Computed values

amorphous gallium-zinc oxide (1:1 Ga:Zn), O atom (bonded to 2 Ga and 1 Zn; 3.98 Å from the defect) at interstitial H (charge +1; as a hydroxyl; nearest metals Ga at 2.4 Å, Ga at 2.5 Å, Zn at 2.8 Å, Zn at 2.8 Å and Ga at 3.0 Å) by LAK on r²SCAN geometries (remark: such values missed their lab check; a learned potential made the glass) => quadrupole coupling C_Q of ¹⁷O 4.78 MHz
amorphous Ga-Zn oxide (Ga:Zn = 2:1), O atom (bonded to 2 Ga and 1 Zn; 3.48 Å from the defect) at an O vacancy (charge 0; the missing O was bonded to 3 Ga; nearest metals Ga at 1.5 Å, Ga at 1.9 Å, Ga at 2.2 Å, Ga at 3.1 Å and Zn at 3.4 Å) by r2SCAN meta-GGA (remark: such values missed their lab check; a learned potential made the glass; includes a lasting rearrangement of the glass; the sign means little, as η is near 1) => quadrupole coupling C_Q of ¹⁷O 4.06 MHz, field-gradient asymmetry η 0.94
amorphous In-Ga-Zn-O (In:Ga:Zn = 4:1:1), O atom (bonded to 3 In; to 3 In and 1 Zn without the defect; 2.78 Å from the defect) at an O vacancy with one H 2.9 Å away (charge -1; as H on metal; the missing O was bonded to 3 In and 1 Zn; the metals nearest to the vacant site are In at 1.9 Å, In at 2.1 Å, Zn at 2.2 Å, In at 2.2 Å and In at 3.6 Å) by LAK on r²SCAN geometries (remark: such values missed their lab check; a learned potential made the glass; it may ionize in a larger cell; metals trap two of the electrons, and in HSE06 such forms are almost never as stable as charge +1) => quadrupole coupling C_Q of ¹⁷O 4.05 MHz
amorphous In-Ga-Zn oxide (In:Ga:Zn = 1:4:1), O atom (bonded to 2 Ga and 1 Zn; to 2 Ga and 2 Zn without the defect; 3.24 Å from the defect) at interstitial H (charge -1; as a hydroxyl; nearest metals Zn at 2.7 Å, In at 2.7 Å, In at 3.1 Å, Zn at 3.2 Å and Ga at 3.3 Å) by LAK on r²SCAN geometries (remark: such values missed their lab check; a learned potential made the glass; metals trap two of the electrons, and in HSE06 such forms are almost never as stable as charge +1; the sign means little, as η is near 1) => quadrupole coupling C_Q of ¹⁷O 4.63 MHz